{"compound": "AlCu4Y5", "space_group": "P4/mmm, tetragonal", "method": "OFR2", "remark": "doubtful: it includes the strain energy of another functional's geometry", "E_f [eV per atom]": -0.27}